{"formula": "hydroxylated monoclinic ZrO2(-111), with 4.5 bridging OH per nm²", "case": "reaction O-[C3H9Si]* + Zr(NMe2)4 → O-Zr(NMe2)3* + [C3H9Si]NMe2 (Zr(NMe2)4 = tetrakis(dimethylamido)zirconium) at a full inhibitor layer of (dimethylamino)trimethylsilane (bound by SiMe3(NMe2) + H* → SiC3H9* + C2H7N; 3.0 per nm²), less one molecule per cell,, 1.33 nm² cell, gas at 10 Pa", "xc": "transition-state theory on HSE06-D3(BJ)//r2SCAN+rVV10", "remark": "not checked against measurements; from a constrained structure, not a true saddle; the top may be a constrained point on the way into the layer; with estimated vibrations", "log10 of the net turnover frequency in s⁻¹ at 150 °C, neglecting competing reactions": -10.8, "log10 of the net turnover frequency in s⁻¹ at 250 °C, neglecting competing reactions": -10.0, "log10 of the net turnover frequency in s⁻¹ at 350 °C, neglecting competing reactions": -9.3}
{"formula": "amorphous Si3N4 surface with 4.3 NH2 nm⁻² and 4.3 NH nm⁻²", "case": "reaction RuO4 → RuO4* (in which the surface's Si-N bond parts) at a full inhibitor layer of 2,2,6,6-tetramethyl-3,5-heptanedione (enol) (bound by Hthd + NH2* → C11H19O2* + NH3; 1.7 per nm²), at a gas pressure of 10 Pa, in a 1.16 nm² simulation cell", "xc": "transition-state theory on HSE06-D3(BJ)//r2SCAN+rVV10", "remark": "not checked against measurements; a structure isn't fully relaxed; from a constrained structure, not a true saddle; its edge-sharing tetrahedra may be unusually reactive; its electronic state is in doubt; one patch of a glass that a learned potential made; other bonds change too; the final products' energy is unknown; the slab has a lower form; with estimated vibrations", "log10 of the net turnover frequency in s⁻¹ at 150 °C, neglecting competing reactions": -25.7, "log10 of the net turnover frequency in s⁻¹ at 250 °C, neglecting competing reactions": -20.6, "log10 of the net turnover frequency in s⁻¹ at 350 °C, neglecting competing reactions": -17.1}
{"formula": "amorphous oxide with a metal composition of In:Ga:Zn = 1:2:1", "case": "Ga atom (with a share of the trapped electrons; neighbours O at 1.88, 1.91, 1.98 and 2.15 Å; nearest metal In at 2.79 Å; 3.64 Å from the defect) at interstitial H (charge -1; as a hydroxyl; nearest metals Zn at 2.5 Å, Zn at 2.5 Å, Zn at 2.5 Å, Ga at 3.2 Å and Ga at 3.2 Å)", "xc": "DFT-r2SCAN", "remark": "such values missed their lab check; a learned potential made the glass; metals trap two of the electrons, and in HSE06 such forms are almost never as stable as charge +1; includes a lasting rearrangement of the glass; the sign means little, as η is near 1", "⁷¹Ga quadrupolar coupling constant C_Q [MHz]": 10.3, "quadrupolar asymmetry parameter η_Q": 0.93}
{"formula": "formation of H2O and GeF(OH)(SiH3)2 from H2O2 and GeHF(SiH3)2 in aqueous solution", "case": "purely implicit solvation in pure water, undissociated molecules at 1 M", "xc": "ωB97M-V/SMD//B3LYP-D4", "remark": "checked against only a few measurements", "change in Gibbs energy on reaction at 25 °C [kJ/mol]": -372.3, "electronic energy of reaction [kJ/mol]": -390.5}
{"formula": "reduced-density amorphous InGaZnO4 (ρ = 4.75 g cm⁻³)", "case": "Zn atom (bonded to 4 O; 3.83 Å from the defect) at interstitial H (charge -1; as H on metal; nearest metals Ga at 1.6 Å, Zn at 2.4 Å, Ga at 3.3 Å, Zn at 3.4 Å and Zn at 3.5 Å)", "xc": "DFT-r2SCAN", "remark": "such values missed their lab check; a learned potential made the glass; usually not the lowest form at this charge", "⁶⁷Zn quadrupolar coupling constant C_Q [MHz]": 24.1, "quadrupolar asymmetry parameter η_Q": 0.68}
{"formula": "4H-SiC", "sg": "P63mc", "case": "interstitial C, 4H polytype, charge +2, Cs symmetry, local vibrational mode: the highest of 2, mainly a stretch of C-C", "xc": "DFT-r2SCAN", "fraction of the mode's kinetic energy on one C atom 1.27 Å from the defect C atom": 0.50, "fraction of the mode's kinetic energy localized on the defect's C atom": 0.50, "angle of the mode eigenvector to the crystallographic c axis at the defect's carbon atom [deg]": 57}
{"formula": "bare Ge(111), with adatoms and rest atoms (2×2)", "case": "surface Ge atom (bonded to 3 Ge; 0.7 Å below the surface's top heavy atom; one of 3 alike)", "xc": "r2SCAN+rVV10", "remark": "the real surface's full reconstruction is left out", "length of the Ge–Ge bond [Å]": 2.48}
{"formula": "the aqueous cleavage of the Si-O bond of Si(OSiH3)F2-OSiH3 (a cluster model of SiO2) by HF with acetic acid", "case": "3 further explicit waters, etchant at 1 mol/L, its parts already together, associative path", "xc": "r2SCAN-D4/SMD//B3LYP-D4", "remark": "this method missed its lab check; in ωB97M-V/SMD it lies below a neighboring minimum, so is no barrier from that side", "G_rel of transition state 2 (H transfer and Si–O bond rupture, 25 °C, zero at the isolated reactants) [kJ/mol]": 36.3}
{"formula": "heavily silicon-doped GaN (P63mc, 2.78% of the gallium replaced, 1.2×10²¹ dopant atoms/cm³)", "case": "neutral dopants arranged periodically, fixed undoped r2SCAN cell, without spin-orbit interaction", "xc": "TASK on r2SCAN geometries", "remark": "the same calculation in HSE06 missed its lab check", "c-axis electron conductivity mass of the pristine host under equivalent rigid-band n-type doping [m₀]": 0.409, "optical effective mass normal to c of the undoped host at the same electron density in the rigid-band approximation [m₀]": 0.465}
{"formula": "amorphous oxide with a metal composition of In:Ga:Zn = 2:1:2", "case": "O atom (bonded to 4 In; 3.32 Å from the defect) at interstitial H (charge +1; as a hydroxyl; nearest metals Zn at 2.5 Å, Zn at 2.5 Å, Zn at 2.5 Å, In at 2.6 Å and In at 2.7 Å)", "xc": "HSE06 on r2SCAN geometries", "remark": "such values missed their lab check; a learned potential made the glass; the structure isn't a minimum in HSE06", "C_Q(¹⁷O) [MHz]": -2.34}
{"formula": "the aqueous equilibrium C6H6O3 ⇌ C6H5O3⁻ + H⁺", "case": "ligand, in any protonation state: maltolate", "xc": "r2SCAN-D4/SMD//B3LYP-D4 with 12 explicit outer waters", "remark": "the method's mean absolute error on like measurements is 2.0 log units", "pKa value at 25 °C": 4.7}
{"formula": "hexagonal Ti2PbC", "sg": "P6_3/mmc, #194", "case": "no grain boundaries, completely diffuse surface scattering, orientation average", "xc": "r2SCAN + a Boltzmann size-effect model", "remark": "not checked against measurements; its bulk resistivity comes from a calculation that missed its lab check", "resistivity of a 5 nm wide square wire at 295 K [μΩ cm]": 68.5, "resistivity of a 10 nm wide square wire at 295 K [μΩ cm]": 48.0, "resistivity of a 20 nm wide square wire at 295 K [μΩ cm]": 37.9, "resistivity of a 50 nm wide square wire at 295 K [μΩ cm]": 32.2}